Within collision-limit rate theory on PW6B95-D3(BJ)//ωB97X-D3(BJ), the gas-phase reaction of IrCl(CO)₃ with (CH₃)₃CNH₂ to form Ir((CH₃)₃CNH)(CO)₃ by proton transfer and HCl elimination (remark: the same calculation in ωB97M-V missed its lab check on rates; no saddle was found, and the real rate may be far lower) is found to have a log10 of an upper bound on the rate constant in cm³ molecule⁻¹ s⁻¹ (100 °C, high-pressure limit) of -24.4, a log10 of an upper bound on the rate constant in cm³ molecule⁻¹ s⁻¹ (200 °C, high-pressure limit) of -21.6, a log10 of an upper bound on the rate constant in cm³ molecule⁻¹ s⁻¹ (300 °C, high-pressure limit) of -19.8 and a log10 of an upper bound on the rate constant in cm³ molecule⁻¹ s⁻¹ (400 °C, high-pressure limit) of -18.4. Hᵢ in cuprite (Cu₂O) (total spin moment of 0 μB in the +1 charge state and 1 μB in the 0 charge state, with a metastable structure in the 0 charge state) was studied in DFT-HSE06 (remark: one vibration describes it poorly; such values missed their lab check), where its Huang Rhys factor (charge +1, from the geometry of charge 0) equals 37, its effective phonon energy (charge +1, along the +1/0 configuration coordinate) equals 15 meV, its effective phonon energy (charge 0, along the +1/0 configuration coordinate) equals 12 meV and its emission width at 0 K (hole capture at charge 0) equals 0.14 eV. Ag_Sn in rutile SnO₂ [No. 136] (charge 0, spin 1/2, about C2h symmetry, nucleus: O with 2 Sn at 2.02 Å and 1 Ag at 2.17 Å, 2.17 Å from the atom with the most spin, mean of 2 alike) was studied in r2SCAN on HSE06 geometries (remark: in a test radical the isotropic part was over 25% off the all-electron value), where its isotropic ¹⁷O hyperfine coupling a equals -81.6 MHz and its axial ¹⁷O hyperfine coupling b (A∥ = a + 2b) equals -36.8 MHz. Within ωB97X-D3(BJ), the reactant complex of the gas-phase ligand exchange Ti(CH3)2Cp2 + Zn(C2H5)2 → Ti(C2H5)(CH3)Cp2 + Zn(C2H5)(CH3) (singlet) is found to have a Ti-C distance (bond that the reaction breaks) of 2.15 Å, a Ti-C Mayer bond order (bond that the reaction breaks) of 1.07, a Zn-C distance (bond that the reaction breaks) of 1.97 Å, a Zn-C Mayer bond order (bond that the reaction breaks) of 0.95, a Ti-C distance (bond that the reaction forms) of 4.80 Å and a Ti-C Mayer bond order (bond that the reaction forms) of 0.00. Within DFT-HSE06, a vacancy of O next to interstitial H in θ-Al2O3 [C2/m] (charge 0, spin 1/2, on the O site with 3 Al at a mean 1.79 Å, about Cs symmetry) (remark: this charge is never the stable one) is found to have a net spin on all the Al atoms of 0.55 electrons, a net spin on all the H atoms of 0.19 electrons and a net spin on all the O atoms of 0.25 electrons. An In atom (neighbours O at 2.02, 2.02, 2.13 and 2.17 Å; nearest metal Zn at 3.23 Å; 2.23 Å from the defect) at an O vacancy (charge +2; the missing O was bonded to 2 In and 2 Zn; nearest metals Zn at 2.1 Å, In at 2.2 Å, In at 2.4 Å, Zn at 3.1 Å and In at 3.8 Å) in non-crystalline In–Ga–Zn oxide with [In]:[Ga]:[Zn] = 3:1:1 was studied in HSE06 on r2SCAN geometries (remark: such values missed their lab check, which had only other elements; a learned potential made the glass), where its quadrupole coupling C_Q of ¹¹⁵In equals -378 MHz and its field-gradient asymmetry η equals 0.70. Within DFT-r2SCAN, an O atom (bonded to 1 Ga and 3 Zn; 2.97 Å from the defect) at interstitial H (charge -1; as H on metal; nearest metals Zn at 1.6 Å, Zn at 1.7 Å, Zn at 2.4 Å, Zn at 2.4 Å and Zn at 3.0 Å) in amorphous Ga-Zn oxide (Ga:Zn = 1:5) (remark: such values missed their lab check; a learned potential made the glass; usually not the lowest form at this charge) is found to have a quadrupole coupling C_Q of ¹⁷O of -2.62 MHz and a field-gradient asymmetry η of 0.18. Within DFT-HSE06, Cl on O's site next to Si on Zr's site in monoclinic ZrO2 [P21/c] (in its lowest form at each charge) (remark: not checked against measurements) is found to have a relaxation volume (charge -1, Fermi level at the valence band top) of 4.7 Å³, a relaxation volume (charge -1, Fermi level at the conduction band bottom) of 5.3 Å³, a slope of the formation energy with tensile biaxial strain in the (001) plane (charge -1, Fermi level at the valence band top) of -119 meV/% and a slope of the formation energy with tensile strain under uniaxial stress along [100] (charge -1, Fermi level at the valence band top) of -23 meV/%. the gas-phase dissociative ionization e⁻ + LaEt3 → LaEt2 + C2H5⁺ + 2 e⁻ was studied in PBE0-D3(BJ)//ωB97X-D3(BJ) (remark: not checked against measurements), where its thermochemical threshold energy at 0 K equals 10.77 eV. gaseous MoCp(OMe) (name: (cyclopentadienyl)(methoxo)molybdenum) was studied in binary-encounter-Bethe (BEB) theory on G0W0 levels//ωB97X-D3(BJ) (remark: not checked against measurements), where its total electron-impact ionization cross section at 50 eV equals 23.7 Å², its total electron-impact ionization cross section at 70 eV equals 24.6 Å², its total electron-impact ionization cross section at 100 eV equals 23.7 Å², its total electron-impact ionization cross section at 200 eV equals 18.7 Å², its total electron-impact ionization cross section at 500 eV equals 10.9 Å² and its total electron-impact ionization cross section at 1000 eV equals 6.62 Å². F_O-Mg_Ti in tetragonal SrTiO₃ (charge 0, spin 1/2, on the O site with 4 Sr and 2 Ti at a mean 2.49 Å, about C1 symmetry, nucleus: O with 1 Ti at 2.02 Å, 1 Mg at 2.04 Å and 3 Sr at 2.72 to 2.83 Å, with the most spin) was studied in r2SCAN on HSE06 geometries (remark: this charge is never the stable one; some of the distortion may be the host's own; in a test radical the isotropic part was over 25% off the all-electron value), where its isotropic ¹⁷O hyperfine coupling a equals -65.4 MHz and its axial ¹⁷O hyperfine coupling b (A∥ = a + 2b) equals -86.5 MHz. Within TASK on r2SCAN geometries, α-Ga₂O₃ (R-3c) doped with Sb on 6.25% of the Ga sites (2.6×10²¹ cm⁻³) (regularly spaced neutral dopants, constrained to the pristine r2SCAN cell, no SO coupling) (remark: not checked against measurements) is found to have a calculated mean energy of the impurity band in the gap (above the valence band edge) of 2.95 eV, a calculated bottom of the impurity band in the gap (above the valence band edge) of 2.61 eV, a calculated top of the impurity band in the gap (above the valence band edge) of 3.01 eV, a filling of the impurity band in the gap of 100 %, a share on Sb of the impurity band in the gap of 35 % and a share on Sb's neighbors of the impurity band in the gap of 54 %. The etch step *PdF + *F → PdF2(g) (the Pd is an adatom, and takes F from the terrace) on Pd(111) bearing 1.0 terrace F per nm² (surface area of 1.05 nm² per cell) was studied in rev-vdW-DF2//r2SCAN+rVV10 (remark: not checked against measurements; its electronic state is in doubt; the open-shell product is less sure), where its reaction energy (to the separated products) equals 2.27 eV and its desorption energy of the gaseous product equals 3.06 eV. Mo-for-Si substitution at the Σ5 (310)[001] STGB of fluorite-structured CoSi₂ (solute coverage 1.12 atoms/nm²) was studied in RPBE (remark: not checked against measurements; a lower structure may exist), where its segregation energy from the same sort of site in bulk CoSi2 (negative if bound) (most stable site) equals -0.75 eV. The ligand transfer F* + SiCl4 → Cl* + SiFCl3, which hands Cl to a top Sc atom (originally bonded to 6 F) on ScF3(100) at its sixfold site (1.62 nm² cell) was studied in HSE06-D3(BJ)//r2SCAN+rVV10 (remark: not checked against measurements), where its energy of the most strongly bound state found (relative to the separated reactants) equals -1.23 eV and its reaction energy (from the most strongly bound state found to the separated products) equals 0.84 eV. ferroelectric t-PbTiO₃(001) (P4mm) between (001)-oriented copper plates with no voltage across them (17 cation layers with TiO₂ termination, fcc Cu coherently strained to the film in-plane, ideal abrupt interfaces, single domain, interface at the tail of P) was studied in r2SCAN+rVV10 (remark: not checked against measurements; the electrode is strained by up to 8.7%), where its distance from the film's outermost cations to the electrode's first plane equals 2.22 Å, its buckling of the electrode's first plane equals 0.00 Å, its Bader charge of the nearer half of the electrode equals 2.57 e/nm², its mean Bader charge of the film's outermost O equals -1.21 e and its greatest height of the film's O beyond its outermost cations equals 0.29 Å. The band of the Mo-O stretch of O bonded to Mo (one mode per cell) at the reacting site after the step O-H* + MoO2Cl2 → O-MoO2Cl* + HCl on (001) facet of monoclinic HfO₂ hydroxylated to 7.6 bridging OH sites per nm² (in-plane cell area of 1.1 nm²) was studied in rev-vdW-DF2 (remark: such values missed their lab check in r2SCAN+rVV10; the product may have lower forms), where its harmonic wavenumber equals 962 cm-1. Tiᵢ in cubic MgZn₇Se₈ [No. 216] (ordered alloy, at the chemical-potential limit that minimizes the defect formation energy, μ_Ti = -0.95 eV referenced to the element) was studied in r2SCAN with HSE06 band edges (remark: a lower state may be missing; an unsure finite-size correction; not checked against measurements), where its formation energy with Fermi level at valence band top (charge +4) equals -1.24 eV and its formation energy with Fermi level at valence band top (charge +3) equals -1.00 eV. Within DFT-r2SCAN, Sb_In in ZB InP (total magnetization (μB): 1 for q = +1, 0 for q = 0) (remark: such energies were too low in their lab check) is found to have a vertical photoionization energy (electron release from charge 0) of 0.31 eV and a vertical emission energy if radiative (hole capture at charge 0) of 0.72 eV. An O atom (bonded to 1 In and 2 Ga at 1.83 to 2.31 Å) in amorphous InGaO_x (In/Ga = 1/2) (defect-free, melt-quenched sample 6) was studied in r2SCAN with semicore states (remark: such values missed their lab check; a learned potential made the glass), where its quadrupole coupling C_Q of ¹⁷O equals 4.82 MHz. As_O in alpha-BeO (neutral charge state, 1 unpaired electron, defect concentration 1 × 10²⁰ cm⁻³, T = 300 K, RTA) was studied in r2SCAN + T-matrix and Boltzmann transport (remark: this method missed its lab check; leaves out scattering by the defect's spin or reorientation), where its phonon frequency (below which 50% of the heat is carried) equals 10 THz and its phonon mean free path (below which 50% of the heat is carried) equals 29 nm. Within r2SCAN on HSE06 geometries, Al_Zr-Al_Zr in HfZrO₄ [No. 7] (polar orthorhombic phase, Hf and Zr in alternate (001) planes, charge -1, spin 1/2, about C1 symmetry, nucleus: Al with 5 O at 1.86 to 2.20 Å, part of the defect, 2.74 Å from the atom with the most spin) (remark: this charge is never the stable one; the isotropic part lacks core polarization) is found to have an isotropic ²⁷Al hyperfine coupling a of -4.70 MHz and an axial ²⁷Al hyperfine coupling b (A∥ = a + 2b) of 0.54 MHz. Mn_Ti in rutile (TiO₂) (charge +1, spin 2, about C1 symmetry, nucleus: O with 3 Ti at 1.94 to 1.99 Å, 4.13 Å from the atom with the most spin, mean of 4 alike) was studied in PBEsol on HSE06 geometries (remark: a lower, rearranged state exists), where its isotropic ¹⁷O hyperfine coupling a equals -0.71 MHz, its axial ¹⁷O hyperfine coupling b (A∥ = a + 2b) equals -1.30 MHz, its quadrupole coupling eQVzz/h of ¹⁷O equals 0.89 MHz and its net spin on the atom (in its Voronoi cell) equals 0.031 electrons. An N atom (in C7H14HfN3; bonded to 2 H, N and Hf) of the adsorbed product of the step O-Hf(C5H5)(NMe2)2* + N2H4 → O-Hf(C5H5)(NMe2)(NHNH2)* + HNMe2 (earlier: HfCp(NMe2)3 binds at O-H and loses NMe2 as HNMe2) on α-cristobalite SiO₂ (101) with silanol number αOH = 4.9 nm⁻² (single silanols) (adsorbed at a surface density of 0.61 × 10¹⁴ per cm²) was studied in r2SCAN ΔSCF on r2SCAN+rVV10 geometries (remark: its lab check passed, but had no case like this; the product may have lower forms), where its core-level N 1s binding energy (from the vacuum level of the adsorbate-free surface, calibrated to one measured line) equals 406.76 eV.